Simulation summary

β-KrF2 (space group P4_2/mnm, #136) by BEEF-vdW -> volume 22.3 Å³ per atom
LaAuCdSb2 (lanthanum gold cadmium antimonide) (space group P3m1, #156), on the lattice of LaAuZnSb2 by hybrid DFT (HSE06) -> calculated smallest direct gap 0.524 eV